crystal; symmetry; case; theory; remark; result
CuAuCl2; C2/c, No. 15; -; r2SCAN; -; "conduction-band density of states effective mass 0.25 m_0; smallest principal value of the conduction-band effective mass tensor 0.20 m_0; electron effective mass in the heaviest direction 0.32 m_0; energy of the next band above the CBM at the same k-point, relative to the CBM 0.39 eV; density of states effective mass of holes m_dh 2.01 m_0; effective hole mass m_h* along the direction of smallest mass 0.45 m_0"
Li2VP2; P-3m1, No. 164; -; r2SCAN; -; "maximum phonon frequency ω_max at the Gamma point (no NAC) 459 1/cm; minimum optical vibrational frequency 160 1/cm; RMS phonon frequency 305 1/cm"
Li2Pd2Sn; R-3m, No. 166; -; r2SCAN; -; net magnetic moment μ 0.00 μB/atom
B2S3; P1; gap: G0W0, wavelength: 589, thickness: 500; r2SCAN with independent particles and G0W0's gap, at long wavelengths; -; "independent-particle refractive index in the long-wavelength limit 2.03; Δn(ω→0) in the IPA 0.531"
LiTi2TcIn2; P4/mmm; -; r2SCAN; -; "mass density 6.87 g cm⁻³; E_hull (compound itself excluded from the hull) 35 meV per atom; crystal binding energy relative to isolated atoms 4.07 eV per atom; total DOS at the Fermi energy 0.53 per eV per atom"
rhombohedral rubidium germanium bromide; R3m, No. 160; -; r2SCAN; -; "mass density 3.66 g cm⁻³; E_hull (compound itself excluded from the hull) 16 meV per atom; crystal binding energy relative to isolated atoms 2.91 eV per atom"
LaNiN; P42/mmc, No. 131; -; PBEsol; -; "electrical resistivity due to phonon scattering at 300 K along the least resistive direction 72.10 μΩ·cm; resistivity anisotropy ρ_max/ρ_min 1.35; phonon-limited electrical resistivity at 77 K from the Ziman formula 12.82 μΩ·cm; phonon-limited TCR at 300 K 0.38 % per K; Drude relaxation time at 300 K 13.3 fs; unscreened plasma energy ħω_p calculated with the PBEsol functional 2.05 eV"
stibioclaudetite (SbAsO3); -; -; HSE06+D3; -; calculated band gap 4.46 eV
CsNbO2F2; P4/mmm; gap: HSE06, wavelength: 589, thickness: 500; an independent-particle absorption spectrum (r2SCAN+rVV10, shifted to HSE06's gap); -; V-number 18.9
Na3BO3 (sodium orthoborate); P21/c, No. 14; -; PBEsol; -; mass density 2.53 g cm⁻³
Fe4GaB4; Immm; -; PBEsol; -; "average linear CTE at 300 K from full quasi-harmonic PBEsol calculations 8.6 ppm/°C; fraction of the positive expansion contribution compensated by NTE modes (mode Grüneisen parameter γ_i < 0) at 300 K, calculated with PBEsol 0.0 %"
LaB2C2; P4/mbm; -; PBEsol; -; "isochoric thermal pressure coefficient γ_V at 300 K calculated with PBEsol 2.41 MPa/K; absolute value of the average CLTE at 300 K, calculated with PBEsol 5.2 ppm/°C"
Sc3AlBr3; Pm-3m, No. 221; -; PBEsol; -; calculated band gap 0.00 eV
InSeI (indium selenoiodide); Pnnm, No. 58; -; derived from a calculation of effective masses (r2SCAN on HSE06+D3's structure, without spin-orbit coupling); -; r2SCAN-calculated average conduction-band effective mass parallel to the layers 0.20 m_0
SrPtSb; P-6m2, No. 187; -; PBEsol; -; "electrical resistivity due to phonon scattering at 300 K along the least resistive direction 20.37 μΩ·cm; resistivity anisotropy ρ_max/ρ_min 5.03; ρ(300 K) for 8 nm × 8 nm wire 30.7 μΩ·cm"
LaBiO2Se; Cmcm, No. 63; -; r2SCAN+rVV10; without LO-TO splitting; ω_max(Γ) 517 1/cm